Simulation summary

HSE run on Ruddlesden-Popper Sr2FeO4, ↑↑↓↓ spin order finished: net spin moment = 0.00 μB/atom
rev-vdW-DF2 run on NbCr2Se5S (Cm), +1% uniaxial strain along [010] finished: net spin moment = 0.55 μB/atom
r²SCAN run on Mo2PtNiSi2 (F-43m, #216) finished: net spin moment = 0.42 μB/atom
HSE run on ordered MnP0.25Sb0.625As0.125 (Cm, #8) finished: net spin moment = 1.57 μB/atom